Task: estimate the r²SCAN result for an O atom (bonded to 3 In and 1 Ga at 1.91 to 2.36 Å) in In-Ga-Zn oxide (amorphous, 2:1:1 metal atomic ratio) (pristine, quenched model 3) (remark: such values missed their lab check; a learned potential made the glass).
Answer: oxygen-17 quadrupolar coupling C_Q 3.22 MHz and EFG tensor asymmetry 0.68

Q: What does rev-vdW-DF2 give for the band of the Al-N stretch of NH2 bonded to Al (mixed with the rock of NH2 bonded to Al; motion of the slab's own bonds; the higher in wavenumber of 2 such; one mode per cell) at the reacting site before the step N-H* + MoO2Cl2 → N-MoO2Cl* + HCl on AlN(10-10) fully covered with Al–NH2 and N–H groups (one adsorbate per top-layer Al or N) (0.9 nm² surface cell)?
A: The harmonic frequency ω is 745 cm-1.